* calcite-type strontium carbonate: hybrid DFT (HSE06) net moment 0.00 μB/atom
* Mg-Mn-Co-Ni compound MgMn4Co2Ni3 in Pm: DFT (r2SCAN) net moment 1.81 μB/atom
* cesium potassium yttrium fluoride (Cs2KYF6) in Fm-3m: DFT-PBE net moment 0.00 μB/atom
* Y-Au-In compound YAu6In in P4/mmm: DFT-PBE net moment 0.00 μB/atom
* potassium cobalt telluride (KCo3Te3) in C2/m: r2SCAN+rVV10 net moment 0.00 μB/atom
* caustic potash in Cmc2_1: r2SCAN+rVV10 net moment 0.00 μB/atom
* corundum-type cobalt sesquioxide: r2SCAN+U+rVV10 net moment 0.00 μB/atom
* calcium lutetium ruthenium oxide (Ca2LuRuO6) in P2_1/c: DFT (r2SCAN) net moment 0.00 μB/atom
* lead tin molybdenum sulfide (PbSnMo2S6) in P2: r2SCAN+rVV10 net moment 0.00 μB/atom
* Mn-Ir-Ga compound MnIrGa in P3m1: DFT-PBE net moment 0.00 μB/atom
* barium bismuth fluoride (BaBiF6) in P1: r2SCAN+rVV10 net moment 0.00 μB/atom
* Ba3Ni4Sb6 in C2/m: DFT-PBE net moment 0.00 μB/atom
* lithium tin silicide (Li9Sn2Si) in P-3m1: DFT (r2SCAN) net moment 0.00 μB/atom
* SiC2F5 in P-1: DFT (r2SCAN) net moment 0.00 μB/atom
* ordered CdHf0.5Ti0.5O3 in R3: DFT-PBE net moment 0.00 μB/atom
* thallium titanium fluoride (TlTiF5) in Imma: DFT (r2SCAN) net moment 0.00 μB/atom